First-principles data

With r2SCAN on HSE06 geometries, we obtain for Re incorporated on the Si sublattice (Re_Si) in β-Si3N4 (spin-1/2 center with charge 0, near-Cs symmetry) a net spin on all the N atoms of 0.27 electrons, a net spin on all the Re atoms of 0.69 electrons and a net spin on all the Si atoms of 0.04 electrons.